amorphous In-Ga oxide (In:Ga = 3:1), O atom (bonded to 4 In; 3.28 Å from the defect) at an O vacancy holding one H (charge +1; as H on metal; the missing O was bonded to 3 In and 1 Ga; nearest metals In at 2.0 Å, In at 2.1 Å, Ga at 2.1 Å, In at 2.7 Å and Ga at 3.7 Å) / DFT-r2SCAN (remark: not checked against measurements; a learned potential made the glass; without the cell's charged background, about 0.2 eV higher per unit of positive charge; with the core hole its sign may differ) / initial-state O 1s binding energy relative to the average for oxygen in the defect-free film 0.21 eV / O 1s binding energy shift in the initial-state approximation, relative to the same atom without the defect 0.07 eV
In2O3 in the amorphous state, O atom (of a hydroxyl; neighbours In at 2.16 Å (which has 6 O), In at 2.28 Å (5 O), In at 2.40 Å (6 O); H at 1.028 Å; 1.03 Å from the defect) at interstitial H (charge -1; as a hydroxyl; nearest metals In at 2.3 Å, In at 2.7 Å, In at 2.7 Å, In at 2.8 Å and In at 3.1 Å) / DFT-r2SCAN (remark: not checked against measurements; a learned potential made the glass; it may ionize in a larger cell; metals trap two of the electrons, and in HSE06 such forms are almost never as stable as charge +1; includes a lasting rearrangement of the glass; without the cell's charged background, about 0.2 eV higher per unit of positive charge; with the core hole its sign may differ) / initial-state O 1s binding energy relative to the average for oxygen in the defect-free film 0.04 eV / O 1s binding energy shift in the initial-state approximation, relative to the same atom without the defect 0.56 eV
amorphous Ga-Zn mixed oxide with a molar Ga-to-Zn ratio of 2:1, O atom (bonded to 2 Ga and 1 Zn; 3.29 Å from the defect) at an O vacancy holding two H (charge 0; as two H on metals; the missing O was bonded to 3 Ga; nearest metals Ga at 1.8 Å, Ga at 2.1 Å, Ga at 2.2 Å, Zn at 3.4 Å and Ga at 3.5 Å) / DFT-r2SCAN (remark: not checked against measurements; a learned potential made the glass; with the core hole its sign may differ) / initial-state O 1s binding energy relative to the average for oxygen in the defect-free film -0.14 eV / O 1s binding energy shift in the initial-state approximation, relative to the same atom without the defect 0.06 eV
amorphous InGaZnO_x (In/Ga/Zn molar ratio 1/4/1), O atom (neighbours Ga at 1.79 Å (which has 4 O), Ga at 1.95 Å (5 O), Zn at 1.97 Å (4 O)), pristine, quenched model 6 / DFT-r2SCAN (remark: not checked against measurements; a learned potential made the glass) / initial-state O 1s binding energy relative to the average for oxygen in the defect-free film -0.29 eV
amorphous In-Ga mixed oxide with a molar In-to-Ga ratio of 2:1, O atom (bonded to 2 In and 2 Ga; 2.65 Å from the defect) at interstitial H (charge -1; as H on metal; nearest metals In at 1.8 Å, Ga at 2.5 Å, Ga at 2.8 Å, Ga at 2.9 Å and Ga at 3.0 Å) / DFT-r2SCAN (remark: not checked against measurements; a learned potential made the glass; usually not the lowest form at this charge; includes a lasting rearrangement of the glass; without the cell's charged background, about 0.2 eV higher per unit of positive charge; with the core hole its sign may differ) / initial-state O 1s binding energy relative to the average for oxygen in the defect-free film 0.36 eV / O 1s binding energy shift in the initial-state approximation, relative to the same atom without the defect 0.48 eV
amorphous InGaZnO_x (In/Ga/Zn molar ratio 1/2/1), O atom (bonded to 3 In and 1 Ga; 3.01 Å from the defect) at an O vacancy (charge 0; the missing O was bonded to 1 In, 1 Ga and 1 Zn; nearest metals Ga at 1.7 Å, In at 1.8 Å, Zn at 1.9 Å, Ga at 3.7 Å and In at 4.0 Å) / DFT-r2SCAN (remark: not checked against measurements; a learned potential made the glass; with the core hole its sign may differ) / initial-state O 1s binding energy relative to the average for oxygen in the defect-free film 0.17 eV / O 1s binding energy shift in the initial-state approximation, relative to the same atom without the defect 0.11 eV
amorphous InGaZnO_x (In/Ga/Zn molar ratio 2/3/1), O atom (bonded to 3 Ga; 3.16 Å from the defect) at an O vacancy (charge +2; the missing O was bonded to 1 In and 2 Ga; nearest metals In at 2.0 Å, Ga at 2.3 Å, Ga at 2.5 Å, Ga at 3.5 Å and Ga at 3.7 Å) / DFT-r2SCAN (remark: not checked against measurements; a learned potential made the glass; includes a lasting rearrangement of the glass; without the cell's charged background, about 0.2 eV higher per unit of positive charge; with the core hole its sign may differ) / initial-state O 1s binding energy relative to the average for oxygen in the defect-free film -0.16 eV / O 1s binding energy shift in the initial-state approximation, relative to the same atom without the defect -0.15 eV
amorphous Ga-Zn mixed oxide with a molar Ga-to-Zn ratio of 1:2, O atom (neighbours Zn at 1.86 Å (which has 4 O), Zn at 1.88 Å (4 O), Zn at 1.91 Å (4 O)), pristine, quenched model 6 / DFT-r2SCAN (remark: not checked against measurements; a learned potential made the glass) / initial-state O 1s binding energy relative to the average for oxygen in the defect-free film -0.68 eV
amorphous InGaZnO_x (In/Ga/Zn molar ratio 1/3/6), O atom (bonded to 2 Ga and 1 Zn; 3.46 Å from the defect) at an O vacancy holding one H (charge -1; as H on metal; the missing O was bonded to 1 Ga and 3 Zn; nearest metals Zn at 1.9 Å, Zn at 2.0 Å, Ga at 2.1 Å, Zn at 2.7 Å and Ga at 2.8 Å) / DFT-r2SCAN (remark: not checked against measurements; a learned potential made the glass; metals trap two of the electrons, and in HSE06 such forms are almost never as stable as charge +1; without the cell's charged background, about 0.2 eV higher per unit of positive charge; with the core hole its sign may differ) / initial-state O 1s binding energy relative to the average for oxygen in the defect-free film -0.18 eV / O 1s binding energy shift in the initial-state approximation, relative to the same atom without the defect -0.17 eV
a-InGaZnO4 obtained at a quenching rate of 270 K ps⁻¹, O atom (bonded to 1 Ga and 3 Zn; 3.22 Å from the defect) at an O vacancy with one H 3.6 Å away (charge -1; as H on metal; the missing O was bonded to 2 In and 1 Ga; the metals nearest to the vacant site are Zn at 1.5 Å, In at 1.9 Å, Zn at 2.1 Å, Zn at 2.6 Å and Ga at 3.0 Å) / DFT-r2SCAN (remark: not checked against measurements; a learned potential made the glass; metals trap two of the electrons, and in HSE06 such forms are almost never as stable as charge +1; includes a lasting rearrangement of the glass; without the cell's charged background, about 0.2 eV higher per unit of positive charge; with the core hole its sign may differ) / initial-state O 1s binding energy relative to the average for oxygen in the defect-free film 0.13 eV / O 1s binding energy shift in the initial-state approximation, relative to the same atom without the defect -0.03 eV
amorphous InGaZnO_x (In/Ga/Zn molar ratio 5/1/6), O atom (bonded to 3 In and 1 Zn; 3.70 Å from the defect) at an O vacancy holding two H (charge 0; as two H on metals; the missing O was bonded to 1 In and 2 Zn; nearest metals Zn at 1.9 Å, In at 2.1 Å, Zn at 2.1 Å, Zn at 2.8 Å and Zn at 3.0 Å) / DFT-r2SCAN (remark: not checked against measurements; a learned potential made the glass; includes a lasting rearrangement of the glass; with the core hole its sign may differ) / initial-state O 1s binding energy relative to the average for oxygen in the defect-free film 0.03 eV / O 1s binding energy shift in the initial-state approximation, relative to the same atom without the defect 0.07 eV
amorphous In-Zn oxide (In:Zn = 2:1), O atom (bonded to 3 In and 1 Zn; 3.04 Å from the defect) at interstitial H (charge -1; as H on metal; nearest metals Zn at 1.7 Å, In at 2.0 Å, Zn at 2.5 Å, In at 3.1 Å and In at 3.3 Å) / DFT-r2SCAN (remark: not checked against measurements; a learned potential made the glass; usually not the lowest form at this charge; includes a lasting rearrangement of the glass; without the cell's charged background, about 0.2 eV higher per unit of positive charge; with the core hole its sign may differ) / initial-state O 1s binding energy relative to the average for oxygen in the defect-free film -0.21 eV / O 1s binding energy shift in the initial-state approximation, relative to the same atom without the defect -0.10 eV